Simulation summary

| compound | symmetry | system | functional | remark | net moment [μB per atom] |
|---|---|---|---|---|---|
| antifluorite K₂ReCl₆ | Fm-3m | - | r2SCAN | not the ground state | 0.33 |
| CoAl₃ | R-3m | (11-20) surface, 7.0 Å thick | PBEsol | - | 0.22 |